With r2SCAN, we obtain for Sc4AlN3 (Pmmn) (remark: the magnetic order is undecided) a largest atomic moment of 0.29 μB, a magnetisation of 0.05 T and a size of the spin polarisation at Fermi level of 7 %. With r2SCAN, we obtain for PaMn<sub>2</sub> (#63) a largest atomic moment of 3.30 μB, a magnetisation of 0.47 T and a size of the spin polarisation at Fermi level of 38 %. Experiment gives Co3O4 (Fd-3m) an ordered moment of 3.25 μB (for Co, 4.2 K, Co2+ site). With r2SCAN+U+rVV10, we obtain for Co3O4 (C2/m) a largest atomic moment of 2.56 μB, a magnetisation of 0.00 T, a size of the spin polarisation at Fermi level of 0.00 % and a lead of parallel spins over the best other order of -42 meV per magnetic atom. Calculations on Co<sub>7</sub>OsPt<sub>24</sub> (#221) with r2SCAN (remark: the magnetic order is undecided) yield a largest atomic moment of 2.36 μB, a magnetisation of 0.41 T, a size of the spin polarisation at Fermi level of 0.00 % and a lead of parallel spins over the best other order of -7 meV per magnetic atom.